Tl(NH3)2Br [C2/c] by r²SCAN+rVV10 → energy above the convex hull 12 meV/atom, cohesive energy of the solid 3.21 eV/atom, mass density 3.93 g/cm^3, DFT+SOC formation energy -0.456 eV/atom
Cs2SrCd2S4 [C2/m] by r²SCAN+rVV10 → average Cs Bader charge 0.80 e, average Sr Bader charge 1.52 e, average Cd Bader charge 0.82 e, average S Bader charge -1.19 e
YPt2AlSi [P4/nmm] by r²SCAN → hyperbolic window width 0.00 eV, average imaginary part of the interband relative permittivity (800–2500 nm) 34
CaAlNpO6 [P-31c] by r²SCAN → nearest-neighbour Al–O distance 1.91 Å, nearest-neighbour Np–O distance 2.01 Å, nearest-neighbour Ca–O distance 2.38 Å